{"formula": "Zr2Ti2VC5", "sg": "R-3m", "case": "B substituting for C (next to 3 Ti and 3 Zr), 1 in 20", "xc": "PET-OMAD-S (machine-learned potential)", "substitution energy [eV]": 1.2}
{"formula": "NiSiZr", "sg": "Imm2", "case": "Nb(Zr) (site 1 of 2), 1 in 8", "xc": "GGA-PBEsol", "substitution energy [eV]": 0.6}
{"formula": "Mg2N4TiZr", "sg": "P2/m", "case": "P(N) (next to 3 Mg, 1 Ti and 2 Zr), 1 in 16", "xc": "BEEF-vdW", "substitution energy [eV]": 3.1}
{"formula": "B20 GeRu", "sg": "P2_13", "case": "Si(Ru), 1 in 16", "xc": "HSE06 hybrid DFT", "remark": "doubtful: it includes the strain energy of another functional's geometry", "substitution energy [eV]": 2.7}